DFT results

According to r2SCAN ΔSCF energy and orbital transition dipole, with a fixed refractive index, C-doped h-BN under an applied strain of (+2, +2)% with dopants on B sites (-1,0), (-1,1), (0,0), (0,1) and N sites (-1,-1), (-1,0), (0,-1), (0,0) has a radiative lifetime τ_rad of 3.86 ns.

According to ΔSCF r2SCAN with transition dipole from the orbitals, charge-neutral OV in 3C-SiC with one carbon atom each in the side and back positions at an applied strain of (+2, +2, −2)% has a radiative lifetime τ_rad of 52.3 ns.